Computed values

| compound | space group | case | functional | remark | result |
|---|---|---|---|---|---|
| tetragonal Ni1 Pt1 Rh1 W1 | I-4m2, no. 119 | - | PBEsol | - | density of states within about 0.2 eV of the Fermi energy 0.638 states/eV per atom; mean magnitude of the group velocity on the Fermi surface 4.031 10⁵ m/s; G<sub>H</sub> 141.1 GPa; Hill Young's modulus E<sub>H</sub> 367.2 GPa; elastic constant C<sub>11</sub> 418.8 GPa; elastic constant C<sub>12</sub> 256.6 GPa |
| cubic Te (tellurium) | Pm-3m, no. 221 | (001)-oriented surface, thickness t = 9.5 Å | LDA | doubtful | density of states within about 0.2 eV of the Fermi energy 0.717 states/eV per atom |
| trigonal Mg1 Pd3 Sc2(10-10) surface | P-3m1, no. 164 | thickness t = 11.9 Å | WC | - | density of states within about 0.2 eV of the Fermi energy 0.609 states/eV per atom |
| cubic Cr1 F6 Na1(001) surface | Fm-3m, no. 225 | thickness t = 8.1 Å | LDA | - | density of states within about 0.2 eV of the Fermi energy 0.966 states/eV per atom; spin polarization near E<sub>F</sub> 100 %; largest on-site spin moment 0.923 Bohr magnetons |